Crystal, System, Theory, Remark, Minimum migration energy for one hop [eV], Saddle-point solution energy of the lowest-barrier hop vs. bulk Zn [eV]
additional zinc atom in the amorphous Ta75Si25 matrix, "relaxed from the largest voids, mean over sites", r2SCAN, this method missed its lab check; a learned potential made the glass; some hops don't start from their lowest state; single hops understate the barrier to diffusion, 0.73, 1.94